First-principles data

According to r²SCAN, Fe at the coincidence interface of Ru(0001) with β-Si3N4(0001) (Ru replaced by a solute atom 1.1 Å from the interface, coverage one solute per 1.58 nm², 25 and 3 surface cells matched, relative rotation 30°, Si3N4 strained 2.6% and 2.6%) (remark: not checked against measurements; an idealized interface, with no sites tried inside the Si3N4) has an impurity segregation energy with respect to the substitutional position in bulk Ru (negative = attractive) of -0.35 eV. At the r²SCAN level, Fe at the Ru(0001)/TiN(111) coincidence interface with Ti-terminated TiN (substitution at the most open Ru site, coverage one solute per 1.01 nm², 16 and 13 surface cells matched, relative rotation 13.9°, TiN strained 0.3% and 0.3%) (remark: not checked against measurements; an idealized interface, with no sites tried inside the TiN) shows an impurity segregation energy with respect to the substitutional position in bulk Ru (negative = attractive) of -0.15 eV. According to r²SCAN, Cl in hcp Ru at the symmetric tilt grain boundary with boundary plane (11-23) and rotation axis [1-100] (one segregated atom for every 0.83 nm² of boundary) (remark: this method missed its lab check) has an E_seg at the most favorable segregation site, relative to a substitutional site in bulk Ru (negative if bound) of -2.21 eV.